DFT results

TiIrRhPt [Pmmm] was studied in vdW-DF3-opt2, where its lowest Γ-point phonon frequency excluding acoustic modes (imaginary reported as negative) equals 121.7 cm⁻¹.
HfZrPtSe₆ [P3m1] was studied in SCAN+rVV10, where its calculated band-gap energy equals 0.28 eV.
Within PET-OMAD-S+D3(BJ) (machine-learned potential), tialite (dialuminium titanium pentaoxide) (-2% uniaxial strain along [001]) is found to have an atomic volume of 9.9 Å³ per atom.
Within HSE06, Sc₂ZrTiCu₈ [I4/mmm] is found to have a ΔH_f of -0.20 eV per atom.
RbCs₂As [Fm-3m] was studied in AM05 (remark: doubtful: the gap is so narrow that the bands may be inverted), where its CBM effective mass equals 0.14 m_e.
ZnAlNO [Pca2₁] was studied in PBEsol, where its lowest Γ-point phonon frequency excluding acoustic modes (imaginary reported as negative) equals 120.9 cm⁻¹, its mean clamped-ion dielectric constant equals 4.513 and its n_avg (long-wavelength limit, mean over directions) equals 2.124.
TiPtSi [F-43m] was studied in MS1, where its atomic volume equals 16.8 Å³ per atom.
Within LDA, CaEr2S3 [P-3m1] is found to have a net magnetic moment μ of 0.86 μB/atom.
Within HSE06, CaSc2Pt3 [P4/mmm] is found to have a density of states N(E) averaged over approximately E_F ± 0.2 eV of 0.464 states/eV per atom.
Within rev-vdW-DF2, InGaPAs [R3m] (-4.5% biaxial strain in the (0001) plane) is found to have an atomic volume of 23.1 Å³ per atom.
TaW4 [I4/mmm] was studied in HSE06 (remark: doubtful: it includes the strain energy of another functional's geometry), where its ΔH_f equals -0.09 eV per atom.
KIBr2 [P63/mmc] was studied in r2SCAN, where its CBM effective mass equals 0.72 m_e.
Within HSE06, Ag₂ZnSiTe₄ [I-4] is found to have a ΔH_f of -0.29 eV per atom.
Within PET-MAD-S 1.6 (machine-learned potential), Ba4Zn5Bi [C2/m] is found to have a ΔH_f of -0.34 eV per atom.
Ta₂WTiC₂ [Pm] was studied in r2SCAN, where its electrical resistivity at 300 K equals 34.0 μΩ cm.
Ir2PtNi [I-4m2] (+0.75% biaxial strain in the (001) plane) was studied in r2SCAN, where its density of states N(E) averaged over approximately E_F ± 0.2 eV equals 1.149 states/eV per atom, its average Fermi velocity equals 3.454 10⁵ m/s, its E_strained − E_unstrained equals 2.400 meV atom⁻¹ and its half-trace of the in-plane stress tensor (compression negative) equals 3.547 GPa.